Computed values

| Crystal | Space group | Method | Result |
|---|---|---|---|
| tetragonal K2SeBr2F4 | I4/mmm, no. 139 | r²SCAN shifted to the HSE06 gap | n_o(589 nm) 1.73; index of refraction along c at a wavelength of 589 nm 3.42 |
| CsSbBr6 | C2/m | r²SCAN+rVV10 shifted to the HSE06 gap | refractive index (589 nm, nearly ⊥ ab plane) 2.27; b-axis refractive index at 589 nm 2.34; refractive index at 589 nm for light polarized at 8° to a 2.43 |
| orthorhombic K2AgZnBr5 | Cmc21, no. 36 | r²SCAN+rVV10 shifted to the HSE06 gap | refractive index for 589 nm light polarised parallel to the a-axis 1.87; b-axis refractive index at 589 nm 1.85; index of refraction along c at a wavelength of 589 nm 1.86 |
| triclinic C26H40O2 | P-1, no. 2 | r²SCAN+rVV10 shifted to the HSE06 gap | refractive index at 589 nm in a direction 41° from the b axis 1.59; refractive index at 589 nm for light polarized at 45° to a 1.81; principal index of refraction at λ = 589 nm with vibration direction 37° from c 1.86 |
| monoclinic Na2PuSe2S | C2/m, no. 12 | r²SCAN shifted to the HSE06 gap | principal index of refraction at λ = 589 nm with vibration direction 11° from c 2.56; refractive index at 589 nm for light polarized at 31° to a 2.71; b-axis refractive index at 589 nm 2.73 |
| triclinic CdAlBr4 | P-1, no. 2 | r²SCAN+rVV10 shifted to the HSE06 gap | refractive index at 589 nm for light polarized at 15° to a 1.95; refractive index at 589 nm in a direction 15° from the b axis 1.95; refractive index n for 589 nm light polarised normal to (001) 2.11 |
| monoclinic CsK3As2O5 | Cm, no. 8 | r²SCAN shifted to the HSE06 gap | refractive index at 589 nm for light polarized at 25° to a 1.71; b-axis refractive index at 589 nm 1.77; principal index of refraction at λ = 589 nm with vibration direction 34° from c 1.81 |
| monoclinic Li3Ce2US6 | C2/m, no. 12 | r²SCAN shifted to the HSE06 gap | b-axis refractive index at 589 nm 2.04; refractive index for 589 nm light polarised parallel to the a-axis 2.09; refractive index n for 589 nm light polarised normal to (001) 2.39 |
| triclinic C16H14CuIN2S3 | P-1, no. 2 | r²SCAN+rVV10 shifted to the HSE06 gap | principal index of refraction at λ = 589 nm with vibration direction 12° from c 1.87; refractive index at 589 nm in a direction 46° from the b axis 1.96; refractive index at 589 nm for light polarized at 43° to a 2.11 |
| triclinic C10H15N3O8 | P1, no. 1 | r²SCAN+rVV10 shifted to the HSE06 gap | principal index of refraction at λ = 589 nm with vibration direction 16° from c 1.54; refractive index at 589 nm in a direction 23° from the b axis 1.69; refractive index at 589 nm for light polarized at 36° to a 1.75 |
| orthorhombic BaAl2Se2S2 | Cccm, no. 66 | r²SCAN+rVV10 shifted to the HSE06 gap | refractive index for 589 nm light polarised parallel to the a-axis 2.24; b-axis refractive index at 589 nm 2.15; index of refraction along c at a wavelength of 589 nm 2.21 |
| chalcopyrite lithium indium ditelluride | - | r²SCAN+rVV10 shifted to the HSE06 gap | n_o(589 nm) 2.88; index of refraction along c at a wavelength of 589 nm 2.90 |
| In3Te3I | Pnma | r²SCAN+rVV10 shifted to the HSE06 gap | refractive index for 589 nm light polarised parallel to the a-axis 3.46; b-axis refractive index at 589 nm 3.24; index of refraction along c at a wavelength of 589 nm 3.44 |
| CsKPbO3 | C2/c | r²SCAN shifted to the HSE06 gap | refractive index at 589 nm for light polarized at 5° to a 1.88; refractive index (589 nm, nearly ⊥ ab plane) 1.98; b-axis refractive index at 589 nm 1.99 |
| monoclinic YInI4 | C2/m, no. 12 | r²SCAN+rVV10 shifted to the HSE06 gap | n(589 nm) nearly ⊥ bc 2.28; b-axis refractive index at 589 nm 2.35; principal index of refraction at λ = 589 nm with vibration direction 7° from c 2.60 |
| Cu2InGaS4 | I-4 | r²SCAN shifted to the HSE06 gap | n_o(589 nm) 2.90; index of refraction along c at a wavelength of 589 nm 2.84 |
| monoclinic LaBr2Cl | P21/m, no. 11 | r²SCAN+rVV10 shifted to the HSE06 gap | refractive index at 589 nm for light polarized at 30° to a 2.00; principal index of refraction at λ = 589 nm with vibration direction 56° from c 2.03; b-axis refractive index at 589 nm 2.06 |
| EuAl2Cl8 | P2/c | r²SCAN+rVV10 shifted to the HSE06 gap | refractive index at 589 nm for light polarized at 4° to a 1.65; refractive index (589 nm, nearly ⊥ ab plane) 1.66; b-axis refractive index at 589 nm 1.67 |
| triclinic C11H11F5O3S | P-1, no. 2 | r²SCAN+rVV10 shifted to the HSE06 gap | principal index of refraction at λ = 589 nm with vibration direction 40° from c 1.51; refractive index at 589 nm for light polarized at 43° to a 1.74; refractive index at 589 nm for light polarized at 47° to a 2.30 |
| monoclinic BiMoO4Cl | C2/m, no. 12 | r²SCAN shifted to the HSE06 gap | b-axis refractive index at 589 nm 2.09; principal index of refraction at λ = 589 nm with vibration direction 4° from c 2.16; n(589 nm) nearly ⊥ bc 2.24 |
| triclinic C8H8Ag2CoN6O11 | P-1, no. 2 | r²SCAN+rVV10 shifted to the HSE06 gap | refractive index at 589 nm for light polarized at 25° to a 1.70; refractive index at 589 nm in a direction 41° from the b axis 1.75; refractive index at 589 nm in a direction 53° from the b axis 1.92 |
| rhombohedral Cs2Ni3PdF12 | R-3m, no. 166 | r²SCAN+U shifted to the HSE06 gap | n_o(589 nm) 1.93; index of refraction along c at a wavelength of 589 nm 1.98 |
| monoclinic C18H16N2PtS2 | Cc, no. 9 | r²SCAN+rVV10 shifted to the HSE06 gap | principal index of refraction at λ = 589 nm with vibration direction 9° from c 1.75; b-axis refractive index at 589 nm 2.27; n(589 nm) nearly ⊥ bc 2.38 |
| triclinic TlTcHBr6 | P1, no. 1 | r²SCAN+rVV10 shifted to the HSE06 gap | refractive index at 589 nm in a direction 28° from the b axis 2.30; refractive index (589 nm, nearly ⊥ ab plane) 2.49; refractive index at 589 nm for light polarized at 53° to a 2.57 |
| triclinic K4PaO5 | P-1, no. 2 | r²SCAN shifted to the HSE06 gap | refractive index at 589 nm for light polarized at 51° to a 1.52; principal index of refraction at λ = 589 nm with vibration direction 45° from c 1.67; refractive index at 589 nm in a direction 44° from the b axis 2.44 |
| orthorhombic iron orthotantalate (FeTaO4) | Pbcn, no. 60 | r²SCAN+U shifted to the HSE06 gap | refractive index for 589 nm light polarised parallel to the a-axis 2.34; b-axis refractive index at 589 nm 2.28; index of refraction along c at a wavelength of 589 nm 2.36 |
| Be(NH3)2F2 | P21/c | r²SCAN+rVV10 shifted to the HSE06 gap | b-axis refractive index at 589 nm 1.45; refractive index at 589 nm for light polarized at 13° to a 1.45; principal index of refraction at λ = 589 nm with vibration direction 14° from c 1.47 |
| orthorhombic YbYS3 | Cmcm, no. 63 | r²SCAN shifted to the HSE06 gap | refractive index for 589 nm light polarised parallel to the a-axis 1.56; b-axis refractive index at 589 nm 2.50; index of refraction along c at a wavelength of 589 nm 1.44 |
| rhombohedral ordered Mg0.5Cd0.5I2 | R-3m, no. 166 | r²SCAN+rVV10 shifted to the HSE06 gap | n_o(589 nm) 2.23; index of refraction along c at a wavelength of 589 nm 2.19 |
| SrAu2SiTe4 | I222 | r²SCAN+rVV10 shifted to the HSE06 gap | refractive index for 589 nm light polarised parallel to the a-axis 4.08; b-axis refractive index at 589 nm 3.27; index of refraction along c at a wavelength of 589 nm 3.62 |
| monoclinic Na3Nd2YS6 | C2/m, no. 12 | r²SCAN shifted to the HSE06 gap | refractive index n for 589 nm light polarised normal to (001) 2.24; refractive index for 589 nm light polarised parallel to the a-axis 2.39; b-axis refractive index at 589 nm 2.39 |
| monoclinic Na3Co2SbO6 | C2/m, no. 12 | r²SCAN+U shifted to the HSE06 gap | refractive index n for 589 nm light polarised normal to (001) 1.81; b-axis refractive index at 589 nm 1.93; refractive index for 589 nm light polarised parallel to the a-axis 1.93 |